Q: What does DFT (r2SCAN) give for an Al–Al defect pair (Al_{Ge}–Al_{Ge}) in rutile GeO2?
A: The pairing energy (isolated defects minus complex) for Al_{Ge}[-1] + Al_{Ge}[-1] -> (Al_{Ge}-Al_{Ge})[-2] is -0.38 eV.

Task: estimate the hybrid DFT (HSE06) result for a P dopant on a Si site (P_{Si}) in 3C-SiC (F-43m).
Answer: total magnetic moment in charge state +1 0 μB

Q: What does DD-RSH-CAM give for a Ca-on-Li antisite (Ca_{Li}) in Li4Ca(BO3)2 (Pnnm) (at (x, y, z) = (0.17, 0.45, 0), Wyckoff 4g)?
A: The (0/+1) level relative to the valence band maximum is 7.76 eV, the (0/+1) level's depth below the conduction band minimum is 1.51 eV, the (-1/0) level relative to the valence band maximum is 7.89 eV and the (-1/0) level's depth below the conduction band minimum is 1.38 eV.

Q: What does r²SCAN+rVV10 give for C4H7LiO2 (P2_1/c)?
A: The interlayer distance in the bulk crystal is 11.57 Å and the nearest atom-pair distance across the interlayer gap is 2.55 Å.

Task: estimate the r²SCAN+U result for W17O47 (P2/m).
Answer: magnetic moment 0.03 μB/atom

Task: estimate the PBE0 result for a Mg–H defect pair (Mg_{B}–H_{i}) in zinc-blende BN.
Answer: pairing energy (isolated defects minus complex) for Mg_{B}[0] + H_{i}[+1] -> (Mg_{B}-H_{i})[+1] 1.20 eV, pairing energy (isolated defects minus complex) for Mg_{B}[-1] + H_{i}[+1] -> (Mg_{B}-H_{i})[0] 1.81 eV and pairing energy (isolated defects minus complex) for Mg_{B}[-1] + H_{i}[-1] -> (Mg_{B}-H_{i})[-2] 0.12 eV

Task: estimate the r²SCAN with HSE06 band edges result for a N dopant on an O site (N_{O}) in δ-BiB3O6 (on the 4a site, fractional coordinates 0.02, 0.87, 0.73).
Answer: unpaired electron number in the q = +1 state 0.00, unpaired electron number in the q = 0 state 1 and unpaired electron number in the q = -1 state 0.00

Q: What does hybrid DFT (HSE06) give for the (10-17) surface plane of ordered Mg0.5Cd0.5O (R-3m) (half a layer of O termination above Mg, from the bulk band edges)?
A: The ionisation energy is 6.44 eV.

Q: What does hybrid DFT (HSE06) give for the (102) surface plane of CoSi3P3 (P2_1) (Si termination above P, from the bulk band edges)?
A: The ionisation energy is 6.10 eV.

Q: What does hybrid DFT (HSE06) give for the (100) surface of LiAlSi (F-43m) (ending in half a plane of LiAl over Si, from the bulk band edges)?
A: The ionisation energy is 3.68 eV.

Task: estimate the DD-RSH-CAM result for Ca on Na's site in NaBH4 (P42/nmc).
Answer: (0/+1) level relative to the valence band maximum 8.39 eV, (0/+1) level's depth below the conduction band minimum 1.55 eV, (-1/0) level relative to the valence band maximum 9.11 eV and (-1/0) level's depth below the conduction band minimum 0.83 eV

Q: What does r²SCAN+rVV10 give for the (100) surface plane of C6H8KN5O2 (C2/c) (H termination above H and H, from the bulk band edges)?
A: The CBM depth below vacuum is 1.99 eV.

Task: estimate the hybrid DFT (HSE06) result for the (110) surface plane of ordered AgAlSe0.5S1.5 (C2) (Se termination above Al, from the bulk band edges).
Answer: ionisation energy 6.76 eV

Task: estimate the r²SCAN with HSE06 band edges result for a N dopant on a S site (N_{S}) in Mg6SeS5 (C2/m) (at (0, 0.33, 0), Wyckoff 4g, synthesis conditions most conducive to this defect).
Answer: formation energy with the Fermi level at midgap 1.01 eV

Q: What does r²SCAN with HSE06 band edges give for a Cr dopant on a Ga site (Cr_{Ga}) in GaAlO3 (Pna2_1) (on the 4a site, fractional coordinates 0.18, 0.15, 0)?
A: The PL band width W(300 K) for electron capture by the +1 state is 0.86 eV.

Task: estimate the r²SCAN+rVV10 result for the (111) surface of sulvanite-type Cu3VTe4 (P-43m) (ending in V over 4 Te, from the bulk band edges).
Answer: ionisation energy 4.41 eV